First-principles data

formula  case  method  remark  result
bare Ru(0001)  reaction [C6H17N2Si]* + HfCpCl3 → Cl* + [C6H17N2Si]Hf(C5H5)Cl2* (HfCpCl3 = trichloro(cyclopentadienyl)hafnium) at a full inhibitor layer of bis(dimethylamino)dimethylsilane (bound by SiMe2(NMe2)2 → SiC6H17N2* + ½ H2; 1.9 per nm²), 1.57 nm² cell, gas at 10 Pa  transition-state theory on optB88-vdW//r²SCAN+rVV10  not checked against measurements; from a constrained structure, not a true saddle; the product can fall back, so it assumes a further step that takes 1 s; with estimated vibrations  log10 of net reaction events per site per second at 150 °C, disregarding competing reactions -9.3; log10 of net reaction events per site per second at 250 °C, disregarding competing reactions -10.3; log10 of net reaction events per site per second at 350 °C, disregarding competing reactions -11.0
a-HfO₂ with a surface OH coverage of 6.7 per nm²  reaction O-H* + Hf(NMe2)4 → O-Hf(NMe2)3* + HNMe2 (Hf(NMe2)4 = tetrakis(dimethylamido)hafnium) at a full inhibitor layer of 1,3-dimethylimidazol-2-ylidene (bound by IMe + H* → C5H9N2*; 0.8 per nm²), 1.19 nm² surface unit cell, gas-phase pressure of 10 Pa  transition-state theory on r²SCAN+rVV10  not checked against measurements; crowded by its periodic images; one patch of a glass that a learned potential made; with estimated vibrations  log10 of net reaction events per site per second at 150 °C, disregarding competing reactions 4.1; log10 of net reaction events per site per second at 250 °C, disregarding competing reactions 4.1; log10 of net reaction events per site per second at 350 °C, disregarding competing reactions 4.0
a-SiO₂ with a surface OH coverage of 4.1 per nm²  reaction O-H* + Hf(NO3)4 → O-Hf(NO3)3* + HNO3 at a full inhibitor layer of (dimethylamino)trimethylsilane (bound by SiMe3(NMe2) + H* → SiC3H9* + C2H7N; 2.8 per nm²), 1.45 nm² surface unit cell, gas-phase pressure of 10 Pa  transition-state theory on ωB97M-V//r²SCAN+rVV10  not checked against measurements; one patch of a glass that a learned potential made; the slab has a lower form; with estimated vibrations  log10 of net reaction events per site per second at 150 °C, disregarding competing reactions -19.2; log10 of net reaction events per site per second at 250 °C, disregarding competing reactions -16.0; log10 of net reaction events per site per second at 350 °C, disregarding competing reactions -13.8
amorphous Si3N4 with 4.3 NH2 and 4.3 NH per nm², carrying the product of N-H* + Mo(NMe2)4 → N-Mo(NMe2)3* + HNMe2  reaction Mo(NMe2)3* + H2 → MoH(NMe2)2* + HNMe2, 1.16 nm² surface unit cell, gas-phase pressure of 10 Pa  transition-state theory on r²SCAN+rVV10  not checked against measurements; a structure isn't fully relaxed; its edge-sharing tetrahedra may be unusually reactive; one patch of a glass that a learned potential made; the reference surface relaxed to a lower form; the slab has a lower form  log10 of net reaction events per site per second at 150 °C, disregarding competing reactions -8.8; log10 of net reaction events per site per second at 250 °C, disregarding competing reactions -6.7; log10 of net reaction events per site per second at 350 °C, disregarding competing reactions -5.3; log10 of net reaction events per site per second at 450 °C, disregarding competing reactions -4.2
bare (110) face of molybdenum  reaction MoO2Cl2 → MoOCl2* + O* at a full inhibitor layer of acetic acid (bound by AcOH → C2H3O* + O* + ½ H2; 3.9 per nm²), 1.54 nm² surface unit cell, gas-phase pressure of 10 Pa  transition-state theory on rev-vdW-DF2//r²SCAN+rVV10  not checked against measurements; its electronic state is in doubt; the product can fall back, so it assumes a further step that takes 1 s; with estimated vibrations  log10 of net reaction events per site per second at 250 °C, disregarding competing reactions 3.9; log10 of net reaction events per site per second at 400 °C, disregarding competing reactions 1.2; log10 of net reaction events per site per second at 550 °C, disregarding competing reactions -1.6
TiN (100), bare  reaction HCOOH → CHO2* + H* (by C-H scission, on the surface's metal atoms), 1.16 nm² surface unit cell, gas-phase pressure of 10 Pa  transition-state theory on optB88-vdW//r²SCAN+rVV10  r2SCAN+rVV10 missed its lab check on sticking probabilities; assumes that the H is carried off; with estimated vibrations  log10 of net reaction events per site per second at 150 °C, disregarding competing reactions -0.8; log10 of net reaction events per site per second at 250 °C, disregarding competing reactions -0.5; log10 of net reaction events per site per second at 350 °C, disregarding competing reactions -0.4; log10 of net reaction events per site per second at 450 °C, disregarding competing reactions -0.3
a-Al₂O₃ with a surface OH coverage of 7.2 per nm²  reaction C2H5S* + H2 → EtSH + H* at a full inhibitor layer of ethanethiol (bound by EtSH + OH* → C2H5S* + H2O; 4.5 per nm²), 1.11 nm² surface unit cell, gas-phase pressure of 10 Pa  transition-state theory on optB88-vdW//r²SCAN+rVV10  r2SCAN+rVV10 missed its lab check on layers' densities and losses; an approximate top, which may be no true saddle; one patch of a glass that a learned potential made; the slab has a lower form  log10 of net reaction events per site per second at 150 °C, disregarding competing reactions -15.7; log10 of net reaction events per site per second at 250 °C, disregarding competing reactions -12.3; log10 of net reaction events per site per second at 350 °C, disregarding competing reactions -10.0; log10 of net reaction events per site per second at 450 °C, disregarding competing reactions -8.3
hydroxylated monoclinic ZrO₂(1̄11) facet bearing 4.5 bridging OH groups per square nanometer  reaction O-H* + Ru(EtCp)2 → O-Ru(EtCp)* + EtCpH (Ru(EtCp)2 = bis(ethylcyclopentadienyl)ruthenium) at a full inhibitor layer of butanal (bound by butanal + H* → C4H9O*; 3.0 per nm²), 1.33 nm² surface unit cell, gas-phase pressure of 10 Pa  transition-state theory on rev-vdW-DF2//r²SCAN+rVV10  not checked against measurements; from a constrained structure, not a true saddle; the final products' energy is unknown; with estimated vibrations  log10 of net reaction events per site per second at 150 °C, disregarding competing reactions -40.1; log10 of net reaction events per site per second at 250 °C, disregarding competing reactions -32.8; log10 of net reaction events per site per second at 350 °C, disregarding competing reactions -27.8
bare W(110)  reaction PhCOOH → C7H5O2* + H* (by C-H scission; PhCOOH = benzoic acid), 1.13 nm² cell, gas at 10 Pa  transition-state theory on r²SCAN+rVV10  this method missed its lab check on sticking probabilities; assumes that the H is carried off; with estimated vibrations  log10 of net reaction events per site per second at 150 °C, disregarding competing reactions 2.6; log10 of net reaction events per site per second at 250 °C, disregarding competing reactions 4.1; log10 of net reaction events per site per second at 350 °C, disregarding competing reactions 4.3; log10 of net reaction events per site per second at 450 °C, disregarding competing reactions 4.2
bare (111) face of copper  reaction Hf(NMe2)4 → Hf(NMe2)3* + NMe2* (Hf(NMe2)4 = tetrakis(dimethylamido)hafnium) at a full inhibitor layer of 1-octanethiol (bound by OctSH → C8H17S* + ½ H2; 6.1 per nm²), less one molecule per cell,, 1.48 nm² surface unit cell, gas-phase pressure of 10 Pa  transition-state theory on rev-vdW-DF2//r²SCAN+rVV10  not checked against measurements; a surface atom is drawn up, over an unknown barrier; from a constrained structure, not a true saddle; the final products' energy is unknown; the inhibitors move aside, over an unknown barrier; with estimated vibrations  log10 of net reaction events per site per second at 150 °C, disregarding competing reactions -86.4; log10 of net reaction events per site per second at 250 °C, disregarding competing reactions -70.9; log10 of net reaction events per site per second at 350 °C, disregarding competing reactions -60.4
model native oxide of W: a-WO₃, 4.1 OH nm⁻²  reaction O-H* + MoOCl4 → O-MoOCl3* + HCl, 1.46 nm² surface unit cell, gas-phase pressure of 10 Pa  transition-state theory on HSE06-D3(BJ)//r²SCAN+rVV10  r2SCAN+rVV10 missed its lab check on sticking probabilities; a lower path may exist; one patch of a glass that a learned potential made; the saddle may be that of another motion  log10 of net reaction events per site per second at 150 °C, disregarding competing reactions 3.6; log10 of net reaction events per site per second at 250 °C, disregarding competing reactions 3.0; log10 of net reaction events per site per second at 350 °C, disregarding competing reactions 2.5; log10 of net reaction events per site per second at 450 °C, disregarding competing reactions 2.2